NH₂* → NH* + H* on Al/Cu-terminated η2-CuAl(001) (axes b < c < a) / RPBE//rev-vdW-DF2 / E_a from the adsorbed reactant 1.61 eV
elementary step MoO₂Br₂* → MoO₂Br* + Br* on the Br-precovered (7.4 per nm²) Si-terminated Mo₃Si(110) surface, slab area 1.35 × 10⁻¹⁴ cm² per cell / rev-vdW-DF2 (remark: this method missed its lab check on clean surfaces' barriers; only an estimate, as no saddle converged) / E_a from the adsorbed reactant 1.37 eV / saddle-point energy with respect to the gaseous reactant 1.01 eV
the reaction Ir(hfac)(CO)2* → Ir(hfac)(CO)* + CO* on Ir(211) precovered with 7.7 O per nm², 1.82 nm² cell, hfac: hexafluoroacetylacetonate / r2SCAN+rVV10//rev-vdW-DF2 (remark: the same calculation in rev-vdW-DF2 missed its lab check on clean surfaces' barriers; the barrier may be far too high, as the path may not begin at the reactant's lowest pose) / E_a from the adsorbed reactant 0.67 eV / saddle-point energy with respect to the gaseous reactant -1.34 eV
the reaction Ru(C6H6)(chd)* → Ru(cyclo[CH2CHCHCHCHCH])(C6H6)* + H* on Al-terminated RuAl(100) precovered with 4.3 C2H5 per nm², 1.61 nm² cell, chd: 1,3-cyclohexadiene / optB88-vdW//rev-vdW-DF2 (remark: the same calculation in rev-vdW-DF2 missed its lab check on clean surfaces' barriers) / E_a from the adsorbed reactant 1.04 eV / saddle-point energy with respect to the gaseous reactant 0.30 eV / change in transition-state energy from the clean surface, with both energies relative to the gas 0.26 eV
the reaction SiH3CH3* → CH3* + SiH3* on Co/Si-terminated CoSi(100) precovered with 1.3 iPr-amd per nm², 1.56 nm² cell, iPr-amd: N,N'-diisopropylacetamidinate / RPBE//rev-vdW-DF2 (remark: it may split as it lands; the barrier may be too high, as the path starts above the reactants' lowest state) / E_a from the adsorbed reactant 1.21 eV
the reaction Ru(acac)2(CO)2* → Ru(CH3C(O)CHC(CH2)O)(acac)(CO)2* + H* on Ru(10-11), acac: acetylacetonate / RPBE//rev-vdW-DF2 (remark: close to its periodic image, so may depend on the cell's size) / E_a from the adsorbed reactant 0.16 eV / saddle-point energy with respect to the gaseous reactant -0.07 eV
reaction SiH3CH3* → CH3* + SiH3* on Ni/Si-terminated NiSi(111) precovered with 5.2 CH3 per nm², slab area 1.16 × 10⁻¹⁴ cm² per cell / RPBE//rev-vdW-DF2 (remark: the barrier may be too high, as the path starts above the reactants' lowest state; the layer rearranges into a higher form than its reference, and a lower one may exist; the reactant is unbound in this method, so this means little) / E_a from the adsorbed reactant 2.45 eV
the reaction H2O* → OH* + H* on Mo(110) precovered with 2.9 (CH3)3CN per nm², 1.75 nm² cell / r2SCAN+rVV10//rev-vdW-DF2 (remark: the same calculation in rev-vdW-DF2 missed its lab check on clean surfaces' barriers) / E_a from the adsorbed reactant 0.32 eV / E_a of the reverse step, with the products adsorbed apart as the reference 2.10 eV
reaction Ni(EtCp)2* → Ni(cyclo[C(CHCH3)CHCHCHCH])(EtCp)* + H* on Al/Ni-terminated NiAl(110) precovered with 21.9 Ni per nm², slab area 1.64 × 10⁻¹⁴ cm² per cell / optB88-vdW//rev-vdW-DF2 (remark: the same calculation in rev-vdW-DF2 missed its lab check on clean surfaces' barriers; the program warned about an electronic state) / E_a from the adsorbed reactant 0.71 eV / saddle-point energy with respect to the gaseous reactant -1.71 eV
the reaction Zr(N(CH3)2)(Cp)* → Zr(Cp)* + N(CH3)2* on Al-terminated D023-ZrAl3(110) / rev-vdW-DF2 (remark: this method missed its lab check; the barrier may be too low, as DFT didn't follow the whole path) / E_a from the adsorbed reactant 1.02 eV
elementary step TiCl₄* → TiCl₃* + Cl* on the Al termination of Al₃Ti(110) at 17.9 nm⁻² Ti precoverage, slab area 1.4 × 10⁻¹⁴ cm² per cell / r2SCAN+rVV10//rev-vdW-DF2 (remark: the same calculation in rev-vdW-DF2 missed its lab check on clean surfaces' barriers; the surface itself rearranges; the program warned about an electronic state; it may split as it lands) / E_a from the adsorbed reactant 0.05 eV
H transfer from adsorbed SiH₂Cl₂ to the surface, leaving adsorbed SiHCl₂, on Si-terminated C54-TiSi₂(111) already bearing 4.4 CH₃CH(CH₃)O per square nanometer, slab area 1.36 × 10⁻¹⁴ cm² per cell / rev-vdW-DF2 (remark: this method missed its lab check on clean surfaces' barriers; the surface itself rearranges; the layer rearranges into a lower form than its reference; an adsorbed state may be short-lived; the layer has a lower arrangement that the search missed; counts from the reactant's rearranged layer; the top may be too high, as its layer is in a higher form than the reactant's; the search may have missed a lower arrangement of the layer; getting through the layer probably has a higher barrier) / E_a from the adsorbed reactant 1.14 eV